Simulation summary

RPBE on rescaled r2SCAN geometries run on Cu (copper) in Fm-3m, cubic, free-standing (111) slab, 3.1 nm thick,, 15 atomic layers, with 9 O atoms/nm² adsorbed in an ordered layer on the top face (remark: this method missed its lab check on elements' work functions) finished: average work function of the top and bottom surfaces = 5.52 eV
rev-vdW-DF2 run on an adlayer of CHC on Al/Cu-terminated η2-CuAl(001) (axes b < c < a), 1.23 nm² cell (remark: the surface itself rearranges) finished: WF at 9.7 per nm² = 3.36 eV, mean atoms-in-molecules (Bader) net charge per adsorbate at 9.7 per square nanometre = -1.35 e, WF at 10.6 per nm² = 3.48 eV, mean atoms-in-molecules (Bader) net charge per adsorbate at 10.6 per square nanometre = -1.30 e
RPBE on rescaled r2SCAN geometries run on TiSi2 (titanium disilicide) in Cmcm, orthorhombic, unsupported Ø 1.47 nm nanowire with [100] axial orientation, made, 42 atoms per repeat, as Ti14Si28 (remark: this method missed its lab check on elements' work functions) finished: workfunction ϕ = 4.15 eV
RPBE//r2SCAN+rVV10 run on initially bare ZrN(100), after replacing 2.4 N per nm² by 2 O each, 0.84 nm² cell (remark: a rebuilt layer, which a real surface needn't reach) finished: vacuum level relative to the Fermi level = 3.05 eV, change in work function from the unmodified surface = 0.92 eV
rev-vdW-DF2//r2SCAN+rVV10 run on initially bare c-TaN(100), with 1.3 N per nm² each exchanged for 2 O, 0.77 nm² cell (remark: a rebuilt layer, which a real surface needn't reach; r2SCAN+rVV10's magnetism here may be an artefact; the starting surface has a lower form) finished: vacuum level relative to the Fermi level = 4.18 eV, change in work function from the unmodified surface = 0.66 eV
PBEsol on rescaled r2SCAN geometries run on Ni2Al3 in P-3m1, free-standing 1.2 nm thick (11-20) film, 6 atomic layers (remark: this method missed its lab check on elements' work functions) finished: workfunction ϕ = 4.78 eV
RPBE on rescaled PBEsol geometries run on Co (cobalt) in P6_3/mmc, hexagonal, free-standing (0001) slab, 3.96 nm thick,, 20 atomic layers (remark: this method missed its lab check on elements' work functions) finished: workfunction ϕ = 4.74 eV
RPBE on rescaled r2SCAN geometries run on OsSi (osmium monosilicide) in Pm-3m, cubic, free-standing (110) slab, 3.95 nm thick,, 19 atomic layers (remark: this method missed its lab check on elements' work functions) finished: workfunction ϕ = 4.93 eV